Calculated properties

formula  system  functional  remark  lower limit of log10 of the uptake rate on bare SiGe over that on SiO2 (400 °C)  lower limit of log10 of the uptake rate on bare SiGe over that on SiO2 (500 °C)  lower limit of log10 of the uptake rate on bare SiGe over that on SiO2 (600 °C)  upper limit of log10 of the uptake rate on bare SiGe over that on SiO2 (400 °C)  upper limit of log10 of the uptake rate on bare SiGe over that on SiO2 (500 °C)  upper limit of log10 of the uptake rate on bare SiGe over that on SiO2 (600 °C)
bare Si0.5Ge0.5(100), with buckled dimers (p(2×2)) versus amorphous SiO2 with 4.1 OH per nm²  initial uptake of Si2H6 with no inhibitor, partial pressure of the precursor: 10 Pa  transition-state theory on r2SCAN+rVV10 (no better than guessing on published processes)  this method missed its lab check on sticking probabilities; first steps on ideal surfaces, not a film's selectivity; one patch of a glass that a learned potential made; the limits are for a further step that takes 1 s or no time; the slab has a lower form; this approach missed its lab check on selectivity  9.2  6.5  5.1  10.6  9.2  8.2